{"formula": "Si-O acid hydrolysis of Si(OSiH3)2(NH2)-OSiH3 (SiON cluster model) by H3O⁺(aq)", "case": "3 further explicit waters, etchant at 1 mol/L, associative path", "xc": "r2SCAN-D4/SMD//B3LYP-D4", "remark": "this method missed its lab check", "Gibbs energy barrier at 25 °C (largest rise from the reactants or any minimum reached first) [kJ/mol]": 26.3, "log10 of the Eyring rate per bond in s⁻¹ (25 °C, 1 mol/L of etchant)": 8.2}
{"formula": "Ta (tantalum)", "sg": "Im-3m, no. 229", "case": "unsupported Ø 1.73 nm nanowire with [111] axial orientation, made, 37 atoms per repeat", "xc": "r2SCAN", "remark": "magnetic here, unlike the bulk, perhaps spuriously; functionals differ widely on its moments; its moments gain little, and may vanish with more k-points", "density of states at the Fermi level [states/(eV atom)]": 0.935}
{"formula": "gaseous TaS⁺", "case": "triplet, cation of: tantalum monosulfide", "xc": "ωB97M-V//ωB97X-D3(BJ)", "remark": "the singlet is spin-contaminated, so the true gap is probably about twice this; a ground state's spin is unsure", "electronic energy of the singlet relative to the triplet [eV]": 0.01}
{"formula": "gaseous AlOCl2⁺", "case": "singlet, rearranged, cation of: dichlorooxoaluminium", "xc": "ωB97X-D3(BJ)", "harmonic wavenumber (mode 1 of 6 in ascending order) [cm-1]": 123, "harmonic wavenumber (mode 2 of 6 in ascending order) [cm-1]": 155, "harmonic wavenumber (mode 3 of 6 in ascending order) [cm-1]": 294, "harmonic wavenumber (mode 4 of 6 in ascending order) [cm-1]": 541, "harmonic wavenumber (mode 5 of 6 in ascending order) [cm-1]": 701, "harmonic wavenumber (mode 6 of 6 in ascending order) [cm-1]": 937}